Compound & Symmetry & Case & Method & Remark & Result \\
\hline
tetragonal Al$_{4}$PAs$_{2}$Sb & P$\bar{4}$m2 & in the unit cell of Ga$_{4}$PAs$_{2}$Sb & HSE & - & theoretical energy band gap 1.65 eV \\
hexagonal Sc$_{5}$C$_{3}$N & P6$_{3}$mc & +4.5% shear deformation between [0001] and [1$\bar{1}$00] & r²SCAN & - & minimum optical phonon frequency ω$_{min}$ at the Γ point (imaginary modes negative) 42.39 1/cm \\
alpha-VIr & - & uniaxial strain ∥ [010]: +2.4%, transverse dimensions constant & SG4 & without LO-TO splitting & highest phonon wavenumber at q = 0 (without LO–TO splitting) 326 1/cm \\
NaLiMgSe2 & P3m1 & on the lattice of NaLiMgS2 & HSE & - & theoretical energy band gap 3.64 eV \\
tetragonal GeBiO$_{2}$I & I4mm & - & r²SCAN & - & photon energy at which the absorption coefficient reaches 10 μm⁻¹ 3.205 eV; reflectance at 589 nm 23.30 %; RI at 589 nm 2.866; extinction coefficient at 589 nm 0.000; RI at 193 nm 1.747; extinction coefficient at 193 nm 1.767 \\
half-Heusler HfPtGe & F$\bar{4}$3m & +3.6% axial strain in the [001] direction & LDA (VWN) & doubtful: the result may owe much to the strain of another method's geometry & theoretical smallest valence-to-conduction band gap at the same k-point 0.855 eV \\
orthorhombic AuAs & Imma & in the unit cell of AuP & GGA-PBEsol & - & mean nearest-neighbour (NN) spacing 2.305 Å; average nearest-neighbor distance at the 4-coordinate As site 2.325 Å \\
Pb3ZnSe4 & P4/mmm & - & GGA-PBEsol & - & single-crystal elastic constant C44 13.82 GPa; Poisson's ratio (Voigt–Reuss–Hill average) 0.284; polycrystalline longitudinal sound velocity 3.298 km/s; polycrystalline transverse sound velocity 1.813 km/s; Debye temperature from elastic constants 202.2 K \\